First-principles data

Fe2SbPSe6, sheet, on the lattice of Mn2SbPSe6 | PBE | net magnetic moment μ 0.20 μ_B/atom
EuSi3 [P4/mmm] | r²SCAN | net magnetic moment μ 0.00 μ_B/atom
NiPd [C2/m] | AM05 | net magnetic moment μ 0.53 μ_B/atom
Hf6Co15Ni8 [Fm-3m] | PBE | net magnetic moment μ 0.64 μ_B/atom
Cs2CoZn2O4 [C2/c] | PBE+U | net magnetic moment μ 0.00 μ_B/atom
Fe2CoNi [I-4m2] | revPBE | net magnetic moment μ 1.82 μ_B/atom
CuCl2, sheet, -3% uniaxial strain in its plane, at right angles to a shortest lattice vector | WC (remark: doubtful) | net magnetic moment μ 0.04 μ_B/atom
Ruddlesden–Popper Sr3Co2O5Cl2 | LDA (remark: doubtful) | net magnetic moment μ 0.27 μ_B/atom
FeCo2Ni3 [P4mm] | vdW-DF | net magnetic moment μ 1.27 μ_B/atom
B20 MnSi [P213] | WC | net magnetic moment μ 0.46 μ_B/atom [experimental value: saturation moment per atom = 0.2 μB (below Curie temperature)]
MoMn [Cmmm], uniaxially strained by +1% along [100] | PW91 | net magnetic moment μ 0.67 μ_B/atom
MnFePtNi9 [P4mm] | PBEsol | net magnetic moment μ 1.01 μ_B/atom